When gaseous Y(NH2)(OiPr)2⁻ (doublet, anion of: amidodiisopropoxoyttrium) is calculated with ωB97X-D3(BJ), the Y–N distance is 2.198 Å, the center-to-ligand Y-O separation is 2.069 Å, the N–Y–O valence angle is 108 deg and the O-Y-O bond angle is 111 deg.